DFT results

Crystal  Case  Method  Remark  Interfacial O–Zr contact density (O in the film, Zr in the electrode) [per nm²]  Length of the shortest contact between oxygen in the film and zirconium in the electrode [angstrom]  ⟨d⟩ of O(film)–Zr(electrode) contacts [angstrom]  Interfacial Mg–Zr contact density (Mg in the film, Zr in the electrode) [per nm²]  Length of the shortest contact between magnesium in the film and zirconium in the electrode [angstrom]  ⟨d⟩ of Mg(film)–Zr(electrode) contacts [angstrom]
WZ Zn₀.₆₇Mg₀.₃₃O(0001) between Zr-terminated ZrB₂(0001) plates with no voltage across them  8 cation planes thick, ordered alloy with zigzag chains of the rarer cation, AlB2-type ZrB2 strained to fit the film, single domain, at the interface that the polarization points toward  r²SCAN+rVV10  not checked against measurements; an interface reacted  33.0  2.21  2.23  11.0  3.72  3.73